Computed values

Formula  Symmetry  Case  Method  Remark  Result
V2SiN2S2  P-6m2, no. 187  Si_i^0 defect, pure-element reservoirs, 28-atom supercell  PET-OMat-S (machine-learned potential)  -  defect formation energy 6.27 eV
Pt4Rh3Ru2 (100)  C2/m, no. 12  d_slab = 5.5 Å  DFT-r2SCAN  -  mean distance to the nearest neighbour 2.602 Å; distance between the film's outermost nuclei 4.654 Å; shortest distance between two atoms 2.561 Å
MoV  P4/nmm, no. 129  -  DFT-r2SCAN  -  lattice constant a 3.063 Å; lattice constant c 6.115 Å; density 8.503 g/cm³; mean distance to the nearest neighbour 2.637 Å; shortest distance between two atoms 2.625 Å
Sc4AsS2  P2_1/m, no. 11  Ge_As defect, 1/4 substitution  DFT-PBEsol  doubtful: it relaxed to a cell whose proportions differ from the given one's by over 8%  density of states within about 0.4 eV of the Fermi level 0.590 states/eV per atom